Simulation summary

(11-20)-oriented BiSb surface (R3m, No. 160), film thickness 8.9 Å by WC (remark: doubtful: it includes the strain energy of another functional's geometry) → γ_surf 0.37 J/m²
(11-20)-oriented theta-TaN surface (P-6m2, No. 187), film thickness 10.2 Å by PBEsol → γ_surf 3.46 J/m²